* wurtzite Al0.67Sc0.33N(0001) film sandwiched between two Al(111) electrodes under short-circuit boundary conditions, 8 cation planes thick, ordered alloy with zigzag chains of the rarer cation, fcc Al strained to fit the film, abrupt single-domain model, with 1/3 N removed for each outermost cation at its top interface, polarized toward the top interface: LDA on r²SCAN+rVV10 geometries (remark: not checked against measurements; an electrode reconstructed; an electrode reconstructed in the reference capacitor; includes any change in the interface's reconstruction) energy change from the stoichiometric interface (relative to N2 at 0 K, uncorrected) 4.07 eV per N removed